clean Cu(111) vs. SiOCH modelled as methylated a-SiO2 with 2.8 Si-CH3/nm² and 1.4 OH/nm², initial uptake of pentakis(dimethylamido)tantalum with no inhibitor, precursor pressure of 10 Pa | transition-state theory on optB88-vdW//r²SCAN+rVV10 (no better than guessing on published processes) (remark: r2SCAN+rVV10 missed its lab check on sticking probabilities; first steps on ideal surfaces, not a film's selectivity; one patch of a glass that a learned potential made; the slab may have a lower form; this approach missed its lab check on selectivity; uptake on Cu(111) may be too high) | log10 of the Cu(111)/SiOCH uptake rate ratio at 150 °C: 0.0 | log10 of the Cu(111)/SiOCH uptake rate ratio at 250 °C: -0.1 | log10 of the Cu(111)/SiOCH uptake rate ratio at 350 °C: -0.5